Calculated properties

Formula	Symmetry	Method	Remark	ΔH$_{mix}$ relative to SnGeSTe (Pm) and SnGeSeTe (Pm) [meV/atom]
Ge4 S3 Se1 Sn4 Te4	Cm, No. 8	hybrid DFT (HSE06)	doubtful: it includes the strain energy of another functional's geometry	2.681